Simulation summary

When a Ga atom (bonded to 4 O at 1.80 to 2.00 Å) in amorphous In-Ga oxide (In:Ga = 1:2) (defect-free, quenched sample 8) is calculated with r2SCAN meta-GGA (remark: such values missed their lab check; a learned potential made the glass), the ⁷¹Ga quadrupole coupling constant (C_Q) is 22.1 MHz and the asymmetry parameter η of the electric field gradient tensor is 0.58.

When a Ga atom (bonded to 5 O; 3.51 Å from the defect) at an O vacancy holding two H (charge +2; as one H on metal and a hydroxyl; the missing O was bonded to 2 Ga and 1 Zn; nearest metals Ga at 1.7 Å, Zn at 2.0 Å, Ga at 2.5 Å, Zn at 2.9 Å and Ga at 3.1 Å) in amorphous gallium-zinc oxide (2:1 Ga:Zn) is calculated with LAK on r2SCAN geometries (remark: such values missed their lab check; a learned potential made the glass; includes a lasting rearrangement of the glass), the ⁷¹Ga quadrupole coupling constant (C_Q) is -13.4 MHz.

We ran r2SCAN meta-GGA on a Ga atom (bonded to 4 O at 1.81 to 1.91 Å) in a-In–Ga–Zn–O with cation ratio In:Ga:Zn = 1:2:1 (defect-free, melt-quenched sample 5) (remark: such values missed their lab check; a learned potential made the glass) and found that its ⁷¹Ga quadrupole coupling constant (C_Q) is 12.0 MHz and its asymmetry parameter η of the electric field gradient tensor is 0.30.

When a Ga atom (bonded to 4 O; 2.34 Å from the defect) at interstitial H (charge -1; as a hydroxyl; nearest metals Ga at 2.3 Å, Ga at 2.4 Å, Ga at 2.6 Å, Zn at 2.7 Å and Ga at 3.1 Å) in amorphous gallium-zinc oxide (5:1 Ga:Zn) is calculated with LAK on r2SCAN geometries (remark: such values missed their lab check; a learned potential made the glass; metals trap two of the electrons), the ⁷¹Ga quadrupole coupling constant (C_Q) is 17.0 MHz.

When a Ga atom (bonded to 5 O; to 4 O without the defect; 3.53 Å from the defect) at interstitial H (charge -1; as H on metal; nearest metals Ga at 1.5 Å, Ga at 2.4 Å, Ga at 3.1 Å, Ga at 3.2 Å and Ga at 3.3 Å) in amorphous Ga2O3 is calculated with LAK on r2SCAN geometries (remark: such values missed their lab check; a learned potential made the glass; usually not the lowest form at this charge), the ⁷¹Ga quadrupole coupling constant (C_Q) is -14.5 MHz.

We ran HSE06 on r2SCAN geometries on a Ga atom (bonded to 4 O at 1.82 to 1.86 Å) (the highest in coupling of 3 such) in amorphous In-Ga-Zn oxide (In:Ga:Zn = 1:4:1) (defect-free, quenched sample 5) (remark: such values missed their lab check; a learned potential made the glass) and found that its ⁷¹Ga quadrupole coupling constant (C_Q) is 14.9 MHz.

When a Ga atom (bonded to 4 O; 2.61 Å from the defect) at an O vacancy (charge 0; the missing O was bonded to 2 In and 1 Ga; nearest metals In at 1.7 Å, In at 1.9 Å, Ga at 2.6 Å, Ga at 3.1 Å and Ga at 3.4 Å) in a-In–Ga–Zn–O with cation ratio In:Ga:Zn = 3:2:1 is calculated with HSE06 on r2SCAN geometries (remark: such values missed their lab check; a learned potential made the glass), the ⁷¹Ga quadrupole coupling constant (C_Q) is 23.3 MHz.

When a Ga atom (bonded to 4 O; 2.55 Å from the defect) at an O vacancy (charge +2; the missing O was bonded to 2 Ga and 1 Zn; nearest metals Ga at 1.8 Å, Zn at 2.5 Å, Ga at 2.6 Å, Ga at 2.7 Å and Ga at 3.4 Å) in amorphous gallium-zinc oxide (1:1 Ga:Zn) is calculated with LAK on r2SCAN geometries (remark: such values missed their lab check; a learned potential made the glass; includes a lasting rearrangement of the glass), the ⁷¹Ga quadrupole coupling constant (C_Q) is 20.7 MHz.

When a Ga atom (neighbours O at 1.81, 1.89 and 1.89 Å; H at 1.59 Å; nearest metal Ga at 3.12 Å; 1.59 Å from the defect) at an O vacancy holding one H (charge +1; as H on metal; the missing O was bonded to 3 Ga; nearest metals Ga at 1.8 Å, Ga at 1.9 Å, Ga at 2.2 Å, Ga at 3.6 Å and Ga at 3.8 Å) in amorphous indium-gallium oxide (1:5 In:Ga) is calculated with LAK on r2SCAN geometries (remark: such values missed their lab check; a learned potential made the glass), the ⁷¹Ga quadrupole coupling constant (C_Q) is -14.9 MHz and the asymmetry parameter η of the electric field gradient tensor is 0.22.

When a Ga atom (bonded to 4 O; 2.59 Å from the defect) at interstitial H (charge +1; as a hydroxyl; nearest metals Ga at 2.4 Å, Ga at 2.6 Å, In at 2.7 Å, Ga at 2.8 Å and Ga at 3.0 Å) in a-In–Ga–Zn–O with cation ratio In:Ga:Zn = 2:3:1 is calculated with HSE06 on r2SCAN geometries (remark: such values missed their lab check; a learned potential made the glass), the ⁷¹Ga quadrupole coupling constant (C_Q) is 20.6 MHz.

We ran r2SCAN meta-GGA on a Ga atom (bonded to 4 O at 1.81 to 1.90 Å) in amorphous indium-gallium oxide (2:1 In:Ga) (defect-free, melt-quenched sample 6) (remark: such values missed their lab check; a learned potential made the glass) and found that its ⁷¹Ga quadrupole coupling constant (C_Q) is 19.4 MHz and its asymmetry parameter η of the electric field gradient tensor is 0.87.